AlN, B<sub>Al</sub>-Mg<sub>Al</sub> associate, charge +1, spin 1, about Cs symmetry, nucleus: Al with 4 N at 1.86 to 1.90 Å, 1.9 Å from the atom with the most spin, mean of 2 alike by PBEsol on HSE06 geometries => ²⁷Al quadrupolar coupling constant 3.48 MHz, net spin within the atom's Voronoi cell 0.005 electrons